Computed values

Calculations on SrPtGe3 in Fmm2 with optB86b-vdW yield an average volume per atom of 21 A^3/atom.